Q: What does r2SCAN+SOC give for perovskite SrTaO2N (space group I4/mcm, no. 140) (remark: The undoped crystal's own electrons and holes change the coefficient by 10 μV/K or more up to 10¹⁸ per cm³ at 900 K, and the second set's often at heavier doping and lower temperature too. Those values hang on the gap, and on giving electrons and holes the same relaxation time. r2SCAN usually makes a gap too narrow. HSE06 gives these bands a gap of 1.94 eV)?
A: The undoped Seebeck coefficient with scattering by density of states (600 K) is 110 μV/K and the undoped Seebeck coefficient with scattering by density of states (900 K) is 95 μV/K.

Q: What does r2SCAN give for the mercury zinc sulfide Hg2ZnS3 (space group P3m1, no. 156)?
A: The elastic constant (C11) is 87.0 GPa, the elastic constant (C12) is 46.6 GPa, the elastic constant (C13) is 47.8 GPa, the elastic constant (C33) is 114 GPa, the elastic constant (C44) is 16.2 GPa and the elastic constant (C14) is -7.5 GPa.

Q: What does r2SCAN give for ordered CdTe0.5Se0.5 (space group P-4m2, no. 115)?
A: The Frohlich coupling (hole) is 0.75 and the Frohlich coupling (electron) is 0.33.

Q: What does r2SCAN give for the barium hafnium oxide Ba4Hf3O10 (space group I4/mmm, no. 139)?
A: The static dielectric constant is 31.6.

Q: What does r2SCAN give for AgGaSiS4 (space group I-4, no. 82)?
A: The elastic constant (C11) is 65.6 GPa, the elastic constant (C12) is 23.5 GPa, the elastic constant (C13) is 39.5 GPa, the elastic constant (C33) is 61.5 GPa, the elastic constant (C44) is 27.5 GPa and the elastic constant (C66) is 22.8 GPa.

Task: estimate the HSE06 result for Al2GeTe (space group I-42d, no. 122).
Answer: electronic permittivity 9.79, refractive index 3.13, birefringence 0.027, reflectance below the gap 0.266 and electronic polarisability 18.9 Å³ per formula unit

Task: estimate the r2SCAN+rVV10 result for Bi2TeS5 (space group Cmcm).
Answer: volume 30.4 Å³/atom

Q: What does r2SCAN give for Nb2P4O15 (space group P21)?
A: The static dielectric constant is 7.2.

Task: estimate the r2SCAN+rVV10 and r2SCAN result for ordered Hg0.5Zn0.5Te (space group Pmn2_1, no. 31).
Answer: mean electronic permittivity 9.89

Q: What does r2SCAN give for the sodium copper phosphide Na2CuP (space group Cmcm, no. 63)?
A: The isochoric specific heat at 298 K is 0.663 J/(g K).

Task: estimate the PBEsol+SOC result for the yttrium telluride YTe3 (space group Cmcm, no. 63).
Answer: resistivity at 300 K (a) 12 μΩ cm, resistivity at 300 K (b) 2000 μΩ cm and resistivity at 300 K (c) 12 μΩ cm

Q: What does r2SCAN give for the La-Rh compound La2Rh7 (space group P6_3/mmc, no. 194)?
A: The calculated band gap is 0.00 eV.

Q: What does r2SCAN give for Pd(BF4)F (space group P4/n, no. 85)?
A: The energy above hull is 0.0 meV/atom, the cohesive energy is 4.42 eV/atom and the density is 4.02 g/cm³.

Q: What does PBEsol+SOC give for beta-WB?
A: The plasma energy is 7.2 eV, the root mean square Fermi speed is 0.69 ×10⁶ m/s, the states of both spins at Fermi level is 0.42 per eV per atom, the electron phonon coupling lambda is 0.68, the transport electron phonon coupling is 0.72 and the phonon energy below which half of the transport coupling lies is 19 meV.

Q: What does r2SCAN+rVV10 give for KLaSiS4 (space group P2_1/m, no. 11)?
A: The formation energy is -1.71 eV/atom.

Task: estimate the r2SCAN+rVV10 result for AgIn4SbSe8 (space group R3m, no. 160).
Answer: mean on site force constant (Ag) 53 N/m, mean on site force constant (In) 100 N/m, mean on site force constant (Sb) 109 N/m and mean on site force constant (Se) 99 N/m